Calculated properties

Task: estimate the r2SCAN50 result for C$_{11}$H$_{7}$N (P2$_{1}$, no. 4) ((001) plane strained biaxially by +2.25%, remaining dimensions unchanged).
Answer: calculated minimum vertical band gap 5.856 eV

Q: What does rMS-RPBEl give for Ru$_{2}$Ge (P6$_{3}$/mmc, no. 194)?
A: The net spin moment is 0.3 μB per atom.

Task: estimate the HSE06 hybrid DFT result for Cd$_{4}$MnPd$_{5}$ (P4/mmm, no. 123) ((110)-layered antiferromagnetic order).
Answer: density of electronic states g(E) within roughly 0.4 eV on either side of the Fermi level 0.260 states/eV per atom and largest single-site spin moment (m$_{max}$) 4.524 μ_B

Task: estimate the SCAN result for Ca$_{3}$W$_{2}$N$_{6}$ (I4/mmm, no. 139) ((001) plane strained biaxially by +2%, remaining dimensions unchanged).
Answer: calculated band gap E$_{g}$ 0.0 eV

Task: estimate the v2-sregTM result for VTaSiC$_{3}$ (P3m1, no. 156) (+0.5% [1-100] uniaxial strain).
Answer: calculated band gap E$_{g}$ 0.0 eV

Task: estimate the mBEEF result for TiPd$_{3}$SiGe (P-6m2, no. 187) (remark: doubtful: it includes the strain energy of another functional's geometry).
Answer: enthalpy of formation -0.5 eV/atom

Task: estimate the r2SCAN meta-GGA result for Na$_{2}$Cu$_{2}$CrTe$_{4}$ (C2/m, no. 12).
Answer: density of electronic states g(E) within roughly 0.2 eV on either side of the Fermi level 0.281 states/eV per atom, degree of spin polarisation around E$_{F}$ 6.53 % and largest single-site spin moment (m$_{max}$) 3.312 μ_B

Q: What does r2SCAN meta-GGA give for TiTaCo$_{3}$Ir (R3m, no. 160)?
A: The mass density is 12.27 g/cm^3, the mean nearest-neighbour (NN) spacing is 2.506 angstrom, the lattice parameter along the a axis is 4.677 angstrom, the cell length c is 12.81 angstrom and the average distance from the Ir site to its 6 nearest neighbors is 2.527 angstrom.

Q: What does HSE06 hybrid DFT give for ordered In$_{0.6}$Al$_{0.4}$As (C2/m, no. 12)?
A: The density of electronic states g(E) within roughly 0.2 eV on either side of the Fermi level is 0.383 states/eV per atom.

Q: What does MACE-MPA-0 (machine-learned potential) give for ScGa$_{2}$YN$_{4}$ (Pmm2, no. 25)?
A: The enthalpy of formation is -0.9 eV/atom.

Task: estimate the r2SCAN meta-GGA result for Sn3Ge7Si2 (Cm) (+2% biaxial strain in the (010) plane, other dimensions held).
Answer: density of electronic states g(E) within roughly 0.4 eV on either side of the Fermi level 0.115 states/eV per atom, ΔE vs. the undeformed cell 9.577 meV/atom and average in-plane normal stress (+ tensile, − compressive) 3.006 GPa

Q: What does DFT-LDA give for ZrPt$_{5}$Cu$_{2}$ (I4/mmm, no. 139)?
A: The density of electronic states g(E) within roughly 0.2 eV on either side of the Fermi level is 0.489 states/eV per atom.